Computed values

PET-OMat-S+D3(BJ) (machine-learned potential) predicts that Ga1 In1 N3 Sc1 in P3m1 has a bulk modulus B of 193 GPa.